Crystal	Space group	System	Theory	Remark	Formation energy [eV]
hafnium germanide (Hf3Ge)	P1	neutral Ge_i, in the germanium-rich limit, using a cell of 32 atoms	PET-MAD-S 1.6 (machine-learned potential)	-	1.29
Mg6VZnO8	P4/mmm	neutral Mg vacancy (site 3 of 3), 32-atom cell, from the pure elements	GGA-PBEsol	-	2.10
Cd2Zn3S2Te3	R3m	neutral Zn_i, 30-atom cell, μi = μi(pure element)	HSE	-	1.14
Ag5F3Br2	C2/m	neutral Ag_i, 30-atom cell, μi = μi(pure element)	HSE	doubtful: it includes the strain energy of another functional's geometry	1.76